DFT results

RPBE on r²SCAN+rVV10 geometries predicts that a shorted capacitor of tetragonal (P42/nmc) Hf0.5Zr0.5O2 (100) between Ru(0001) electrodes (8 cation planes thick, ordered alloy, clamped to the polar phase's lattice, pseudocubic indices, fourfold axis in the plane along the polar phase's long axis, hcp Ru strained to fit the film, abrupt single-domain model) (remark: not checked against measurements; the electrode is strained by up to 5.9%) has an electric field across the film thickness (magnitude) of 0.4 MV/cm.

PBEsol on r²SCAN+rVV10 geometries predicts that a shorted capacitor of polar (Pca21) Hf0.5Zr0.5O2 (001) between Mo(110) electrodes (8 cation planes thick, ordered alloy, bcc Mo strained to fit the film, abrupt single-domain model, polarization counted from cubic fluorite, with 1/2 O removed and 1/2 N added for each outermost cation at its top interface, polarized away from the top interface) (remark: not checked against measurements) has an electric field across the film thickness (negative when opposing the polarisation) of 0.4 MV/cm.

RPBE on r²SCAN+rVV10 geometries predicts that a polar tetragonal (P4mm) BaTiO$_{3}$(001) slab between the (001) faces of two short-circuited platinum electrodes (17-cation-plane film, TiO$_{2}$-ended, fcc Pt epitaxially strained to the film, abrupt interfaces, one polar domain, outermost cation layer at the top interface 100 % Hf, positive bound charge at the top interface) (remark: not checked against measurements; a band edge may be pinned at the Fermi level) has an electric field across the film thickness (negative when opposing the polarisation) of 0.5 MV/cm.

RPBE on r²SCAN+rVV10 geometries gives a zero-bias junction of FE Hf$_{0.5}$Zr$_{0.5}$O$_{2}$(001) (Pca2_1) with Ti-terminated TiN(111) on both sides (8 cation planes thick, ordered alloy, rock-salt TiN strained to fit the film, abrupt single-domain model, polarization counted from cubic fluorite, with 1 O removed for each outermost cation at its top interface, polarized toward the top interface) (remark: not checked against measurements; a band edge is near the Fermi level in r2SCAN+rVV10, so carriers may spill into the film) an electric field across the film thickness (negative when opposing the polarisation) of -3.7 MV/cm.

TASK on r²SCAN+rVV10 geometries predicts that an Au(001) top electrode / P4mm BaTiO$_{3}$(001) / SrO-terminated SrRuO$_{3}$(001) bottom electrode stack under short-circuit conditions (film of 17 cation planes, TiO$_{2}$-terminated on both sides, cubic SrRuO$_{3}$ perovskite and fcc gold adopting the film's in-plane lattice, abrupt single-domain model, polarized away from the top interface) (remark: not checked against measurements; sensitive to the k-mesh; a band edge is near the Fermi level in r2SCAN+rVV10, so carriers may spill into the film) has an electric field across the film thickness (negative when opposing the polarisation) of -0.1 MV/cm.

RPBE on r²SCAN+rVV10 geometries gives a short-circuited Pt(111)/wurtzite AlN(0001)/Pt(111) capacitor (8 cation planes thick, fcc Pt strained to fit the film, abrupt single-domain model, with 1/3 N removed for each outermost cation at its top interface, polarized away from the top interface) (remark: not checked against measurements; an electrode reconstructed) an electric field across the film thickness (negative when opposing the polarisation) of 2.8 MV/cm.

PBEsol in Quantum ESPRESSO on r²SCAN+rVV10 geometries gives a shorted metal-ferroelectric-metal structure of Pca2_1 HfO$_{2}$(001) with Re(0001) as top and bottom electrodes (monodomain layer 8 cation planes thick, abrupt junctions, hcp Re strained to be commensurate with it, P taken as the difference from cubic fluorite) (remark: not checked against measurements; the electrode is strained by up to 5.3%) an electric field across the film thickness (negative when opposing the polarisation) of 7.2 MV/cm.

TASK on r²SCAN+rVV10 geometries predicts that a shorted metal-ferroelectric-metal structure of Pca2_1 ZrO$_{2}$(001) with Mo(110) as top and bottom electrodes (8 cation planes thick, bcc Mo strained to fit the film, abrupt single-domain model, polarization counted from cubic fluorite, with 1 O added for each outermost cation at its top interface, polarized away from the top interface) (remark: not checked against measurements) has an electric field across the film thickness (negative when opposing the polarisation) of -2.3 MV/cm.

TASK on r²SCAN+rVV10 geometries predicts that a shorted capacitor of polar (Pca21) Hf0.5Zr0.5O2 (001) between Au(111) electrodes (8 cation planes thick, ordered alloy, fcc Au strained to fit the film, abrupt single-domain model, polarization counted from cubic fluorite) (remark: not checked against measurements; an electrode reconstructed) has an electric field across the film thickness (negative when opposing the polarisation) of 0.6 MV/cm.

r²SCAN+rVV10 gives a zero-bias junction of FE HfO$_{2}$(001) (Pca2_1) with Zr-terminated ZrN(111) on both sides (monodomain film of 8 cation layers, rocksalt ZrN electrodes strained to the film lattice, sharp interfaces, P relative to cubic fluorite) (remark: not checked against measurements; the electrode is strained by up to 6.9%) an electric field across the film thickness (negative when opposing the polarisation) of -2.8 MV/cm.

RPBE on r²SCAN+rVV10 geometries gives a shorted metal-ferroelectric-metal structure of Pca2_1 HfO$_{2}$(001) with Pt(111) as top and bottom electrodes (MFM stack with abrupt interfaces, single-domain FE of 8 cation layers, FCC platinum strained to the FE lattice, P counted from nonpolar cubic fluorite) (remark: not checked against measurements; the electrode is strained by up to 6.2%; an electrode reconstructed) an electric field across the film thickness (negative when opposing the polarisation) of 3.1 MV/cm.

r²SCAN+rVV10 gives a shorted capacitor of wurtzite AlN (0001) between Ti-ended TiN(111) electrodes (8 cation planes thick, rock-salt TiN strained to fit the film, abrupt single-domain model, with 2/3 N added for each outermost cation at its top interface, polarized away from the top interface) (remark: not checked against measurements; an electrode reconstructed) an electric field across the film thickness (negative when opposing the polarisation) of -3.5 MV/cm.

LDA on r²SCAN+rVV10 geometries gives a shorted capacitor of polar (Pca21) Hf0.5Zr0.5O2 (001) between HfN(110) electrodes (8 cation planes thick, ordered alloy, rock-salt HfN strained to fit the film, abrupt single-domain model, polarization counted from cubic fluorite) (remark: not checked against measurements; the electrode is strained by up to 5.1%; a band edge may be pinned at the Fermi level) an electric field across the film thickness (negative when opposing the polarisation) of -2.8 MV/cm.

LDA on r²SCAN+rVV10 geometries predicts that a shorted capacitor of wurtzite Al0.67Sc0.33N (0001) between Ti-ended TiN(111) electrodes (8 cation planes thick, ordered alloy with zigzag chains of the rarer cation, rock-salt TiN strained to fit the film, single domain, with Ga in place of all the outermost cations at its top interface, polarized away from the top interface) (remark: not checked against measurements; the electrode is strained by up to 5.6%; an interface reacted; carriers spilled into the film in r2SCAN+rVV10, so barriers and fields reflect a pinned band edge, not the interface) has an electric field across the film thickness (negative when opposing the polarisation) of 13.3 MV/cm.

r²SCAN+rVV10 gives a shorted metal-ferroelectric-metal structure of Pca2_1 HfO$_{2}$(001) with Au(111) as top and bottom electrodes (MFM stack with abrupt interfaces, single-domain FE of 8 cation layers, FCC gold strained to the FE lattice, P counted from nonpolar cubic fluorite) (remark: not checked against measurements; an electrode reconstructed) an electric field across the film thickness (negative when opposing the polarisation) of 0.9 MV/cm.

RPBE on r²SCAN+rVV10 geometries gives a shorted metal-ferroelectric-metal structure of Pca2_1 ZrO$_{2}$(001) with W(110) as top and bottom electrodes (film thickness 8 cation planes, BCC W electrodes strained to the film, sharp interfaces, single domain, cubic fluorite reference for P) (remark: not checked against measurements) an electric field across the film thickness (negative when opposing the polarisation) of 1.9 MV/cm.